Task: estimate the r²SCAN-D4//ωB97X-D3(BJ) result for the gas-phase dissociation Hf(iPr)(NMe2)3 → Hf(iPr)(NMe2)2 + NMe2 (remark: not checked against measurements).
Answer: energy required to break the bond at T = 0 K 3.98 eV

Task: estimate the B2GP-PLYP-D3(BJ)//ωB97X-D3(BJ) result for the gas-phase dissociation CoCp(CO)(SMe2) → CoCp(CO) + Me2S (remark: not checked against measurements; a ground state's spin is unsure).
Answer: energy required to break the bond at T = 0 K 1.66 eV